First-principles data

We ran OFR2 on Sc5Ag4Tl (space group P4/mmm) (remark: doubtful: the average over energy may be far from the value at the Fermi level itself, and can even change the other way) and found that its near-Fermi-level density of states (DOS, window half-width ≈ 0.2 eV) is 0.791 states/eV per atom.
We ran DFT (PBEsol) on Ti₂W₂AgCu₅ (space group No. 99) and found that its near-Fermi-level density of states (DOS, window half-width ≈ 0.2 eV) is 0.543 states/eV per atom, its spin polarization P close to the Fermi level is -2.57 % and its maximum spin magnetic moment on a single atom is 0.183 μ_B.
When WTi₂Si₃ (space group No. 38) is calculated with r²SCAN+rVV10, the near-Fermi-level density of states (DOS, window half-width ≈ 0.2 eV) is 0.416 states/eV per atom.
When FeCoNi₄Zn₂C₂ (space group No. 139) is calculated with rev-vdW-DF2, the near-Fermi-level density of states (DOS, window half-width ≈ 0.2 eV) is 0.539 states/eV per atom.
We ran DFT (PBEsol) on Ta2Ru3IrCo2 (space group Pmm2) and found that its near-Fermi-level density of states (DOS, window half-width ≈ 0.2 eV) is 0.971 states/eV per atom.
We ran HSE06 hybrid DFT on LaZnGe (space group No. 194) and found that its near-Fermi-level density of states (DOS, window half-width ≈ 0.2 eV) is 0.521 states/eV per atom, its Voigt–Reuss–Hill shear modulus is 58.43 GPa, its VRH Young's modulus is 139.3 GPa, its C11 is 170.7 GPa, its C12 is 41.39 GPa and its C13 is 37.28 GPa.
We ran DFT-LDA on Ti₃Co₂NiSi₃ (space group No. 8) and found that its near-Fermi-level density of states (DOS, window half-width ≈ 0.2 eV) is 0.575 states/eV per atom.
We ran MS0 on Co5Ga3 (space group Cmmm) and found that its near-Fermi-level density of states (DOS, window half-width ≈ 0.2 eV) is 0.411 states/eV per atom, its spin polarization P close to the Fermi level is -6.43 % and its maximum spin magnetic moment on a single atom is 2.060 μ_B.
We ran DFT (PBEsol) on Pd₂In (space group No. 12) and found that its near-Fermi-level density of states (DOS, window half-width ≈ 0.2 eV) is 0.293 states/eV per atom, its Voigt–Reuss–Hill shear modulus is 53.65 GPa, its VRH Young's modulus is 144.5 GPa, its ν_VRH is 0.347, its longitudinal sound velocity v_l (polycrystalline) is 4.513 km s⁻¹ and its speed of sound (shear waves, polycrystal) is 2.185 km s⁻¹.
We ran vdW-DF2 on Na₂CuSbS₄ (space group No. 38) (-1.5% biaxial strain in the (001) plane) (remark: doubtful) and found that its near-Fermi-level density of states (DOS, window half-width ≈ 0.2 eV) is 0.686 states/eV per atom.
When Ti₂Mo₂Ru (space group No. 139) is calculated with DFT-LDA, the near-Fermi-level density of states (DOS, window half-width ≈ 0.2 eV) is 0.497 states/eV per atom.
When TiNbRu₂Co₂ (space group No. 44) (+0.75% biaxial strain in the (010) plane) is calculated with DFT (PBEsol), the near-Fermi-level density of states (DOS, window half-width ≈ 0.2 eV) is 1.225 states/eV per atom, the strain energy E_s is 1.844 meV per atom and the average in-plane stress (σ_xx + σ_yy)/2 (tensile > 0) is 2.925 GPa.